[DFT-r2SCAN] initially bare Si(100), with buckled dimers (p(2×2)), then modified (added H: 8.5 per nm²), recoil ejection of H from the surface, kick along the outward normal to the H atom, which has 1 H-Si bond to the surface and is outermost, 1.18 nm² cell at 0 K (remark: Bader's method divides the host's own bonds unreliably): average Bader charge on the bonded Si neighbours prior to recoil = 0.59 e